LaSnSe [P4/nmm] was studied in HSEsol, where its N(E) within ~0.4 eV of EF equals 0.358 states/eV per atom.